Simulation summary

## (010)-oriented orthorhombic Nb<sub>6</sub>AsP<sub>5</sub> surface (Imm2), 10.1 Å thick film
r²SCAN results
density of states within about 0.2 eV of the Fermi level: 0.494 states/eV per atom

## (100)-oriented monoclinic Pt<sub>3</sub>Se<sub>4</sub>Te<sub>2</sub> surface (C2/m), 10.1 Å thick film
PBEsol results
density of states within about 0.2 eV of the Fermi level: 0.500 states/eV per atom